1. monoclinic W3NbSe6Te2 (No. 6), Ta replacing W (site 1 of 3), site fraction 1/6: rVV10 substitution energy -0.83 eV
2. orthorhombic GaVO3(010) (No. 63), 6.0 Å thick layer: HSE06 (remark: not the ground state) surface energy 0.63 J/m2
3. trigonal NbZrCAs(11-20) (No. 164), 5.0 Å thick layer: BEEF-vdW (remark: doubtful: it includes the strain energy of another functional's geometry) surface energy 2.17 J/m2
4. cubic NiCa2O4 (No. 227): PBEsol Poisson's ratio (Hill average) 0.317, longitudinal speed of sound in a polycrystal 7.117 km/s, transverse speed of sound in a polycrystal 3.686 km/s, elastic Debye temperature 520.7 K
5. Mg5Zn2O7 (Immm), Ca substituting for Mg (site 1 of 3), 10% Ca: PBEsol calculated widest gap near the Fermi level 2.845 eV, calculated gap between filled and empty levels 2.845 eV
6. rhombohedral Zn2Au4ScMg (No. 166), neutral Au-on-Zn antisite defect, 32-atom supercell, elemental reference states: HSE06 (remark: doubtful: it includes the strain energy of another functional's geometry) formation energy 0.00 eV
7. monoclinic HgAg2GeSSe3(010) (No. 8), 16.6 Å thick layer: LDA ionization potential 5.93 eV
8. hexagonal tantalum diselenide (No. 187), Sb replacing Se (site 3 of 4), site fraction 1/24: rVV10 substitution energy 2.03 eV
9. orthorhombic AuYMg2(010) (No. 63), 15.2 Å thick layer: PBEsol work function 3.04 eV
10. orthorhombic silicon carbide(010) (No. 38), 12.6 Å thick layer: non-SCC DFTB (tight binding) surface energy 2.05 J/m2 [experimental value: SiC (hexagonal, P63mc): mean surface energy = 3 J/m²]
11. triclinic Au2SnF8 (No. 2), 2D sheet, 1-layer: vdW-DF-cx calculated smallest direct gap 1.667 eV
12. orthorhombic silicon monosulfide (No. 36): r²SCAN+D3(BJ) volume 22.1 Å³/atom
13. trigonal RuLiRbF6(11-20) (No. 149), 5.3 Å thick layer: HSE06 (remark: doubtful: the run may have ended in a false, metastable or unconverged electronic or spin state) magnetic moment 0.22 μB/atom
14. rhombohedral Al2Cu2Pt3 (No. 160): PET-MAD-S 1.6 (machine-learned potential) elastic constant C44 58.09 GPa, Poisson's ratio (Hill average) 0.334
15. monoclinic InAgKCl6(100) (No. 5), 13.8 Å thick layer: LDA (remark: doubtful: it includes the strain energy of another functional's geometry) surface energy 0.24 J/m2
16. MgIr2Zn6 (R-3m), (11-20) surface, 3.6 Å film: PBEsol surface energy 1.32 J/m2
17. hexagonal CuTi6Te2 (No. 189): r2SCAN volume 17.6 Å³/atom
18. Li2ZnGeO4 (Pmn21), (110) surface, 8.2 Å film: HSE06 mean distance to the nearest neighbour 1.805 Å, distance between the film's outermost nuclei 7.274 Å, shortest distance between two atoms 1.705 Å
19. europium hafnate pyrochlore, neutral O vacancy (next to 2 Hf), 44-atom supercell, elemental reference states: MACE-MPA-0 (machine-learned potential) formation energy 1.45 eV
20. monoclinic Al5AgTi (No. 8): rev-vdW-DF2 calculated band gap 0.00 eV
21. cubic PtPS (No. 198), Se replacing S, site fraction 1/16: HSE06 density of states within about 0.4 eV of the Fermi level 0.387 states/eV per atom
22. cubic TlHgYMg(110) (No. 216), 10.2 Å thick layer: PBEsol mean distance to the nearest neighbour 3.057 Å, distance between the film's outermost nuclei 8.391 Å, shortest distance between two atoms 3.012 Å
23. orthorhombic Ga3AgAu4La2 (No. 21), Co replacing Au (site 2 of 3), site fraction 1/12: r2SCAN density of states within about 0.4 eV of the Fermi level 0.538 states/eV per atom, spin polarisation near the Fermi level 1.37 %, net spin moment of the cell 1.291 μB, largest spin moment on one atom 1.639 μB
24. ZrTi2N (Cmmm), neutral Zr interstitial, 36-atom cell, from the pure elements: r²SCAN+rVV10 formation energy 5.72 eV